DFT results

CLiN₂Na (space group P4/nmm) by r2SCAN+rVV10 -> energy of formation -0.7 eV/atom
Al3PSe3 (space group Pmm2) by hybrid DFT (HSE06) -> theoretical band gap 1.9 eV
hafnium telluride HfTe₈ (space group P3̄1m) by r2SCAN+rVV10 -> bulk modulus 26 GPa
Sr8Zn4Ta3SbO20F4 (space group P1), (010) surface by r2SCAN+rVV10 -> surface energy 1.2 J/m2
calcium bismuth vanadium oxide Ca₂BiVO₆ (space group Cmc2₁) by hybrid DFT (HSE06) -> theoretical least direct gap 4.21 eV
Bi₂GeO₈Te (space group P1̄) by DFT (r2SCAN) (remark: without LO-TO splitting) -> top optical phonon 765 cm-1
indium tungsten oxide In₂W₃O₁₂ (space group P2₁3) by DFT-PBEsol (remark: with most of the surface rearranged) -> flatness of the equilibrium shape 1, elongation of the equilibrium shape 1
Sr7Ru2O12 (space group Pbam) by DFT-PBEsol -> largest atomic moment 1.41 μB, magnetisation 0.00 T, lead of parallel spins over the best other order -51 meV per magnetic atom
tantalum tungsten silicide Ta₇WSi₁₆ (space group I4/mmm), (211) face by DFT (r2SCAN) -> surface energy 2.4 J/m2
Pt₅Au₃Zn₄ intermetallic (space group P2/m) by DFT (r2SCAN) -> energy of formation -0.4 eV/atom
lead nickel oxide PbNiO₃ (space group R3c) by r2SCAN+U -> largest atomic moment 1.67 μB, magnetisation 0.00 T, lead of parallel spins over the best other order -45 meV per magnetic atom
(011̄2) Ag₂GeS₄Sr surface (space group P3₂21) by r2SCAN+rVV10 -> surface energy 0.6 J/m2
platinum telluride PtTe (space group P6₃/mmc), (112̄4) face by DFT (r2SCAN) -> work function 4.8 eV
Lu4SbAs3 (space group Pm-3m) by r2SCAN+rVV10 -> volume 24 Å³/atom
lutetium iridium oxide Lu₁₅IrO₂₄ (space group R3̄) by DFT (r2SCAN) -> energy of formation -3.6 eV/atom
indium tungsten nitride In₂W₆N₉ (space group P6̄2m) by DFT (r2SCAN) -> density 10.20 g/cm³, cohesive energy 6.01 eV/atom, states at Fermi level 0.116 per eV per atom
AlCuN₄Si₂ (space group Pc) by hybrid DFT (HSE06) -> theoretical band gap 3.9 eV
SrCa₂Ni₃Ir₃ intermetallic (space group C2/m) by DFT (r2SCAN) -> volume 17 Å³/atom
CsSi3P2 (space group Fdd2) by r2SCAN+rVV10 -> net moment 0.0 μB/atom
Al₄CsRu₁₀Sb₂Ti₄ (space group I4/mmm) by DFT (r2SCAN) -> energy of formation -0.6 eV/atom
CaMn(BO3)2 (space group R-3) by DFT (r2SCAN) -> bulk modulus 139 GPa
Mg₄SSeTe₂ (space group I4̄2m) by r2SCAN+rVV10 -> volume 28 Å³/atom
nickel iridium germanide Ni₂IrGe₃ (space group Cmmm) by DFT (r2SCAN) -> density 9.86 g/cm³, cohesive energy 4.88 eV/atom, states at Fermi level 0.406 per eV per atom
magnesium manganese oxide MgMnO₃ (space group R3̄) by r2SCAN+U -> density 4.37 g/cm³, energy above competing phases -5 meV/atom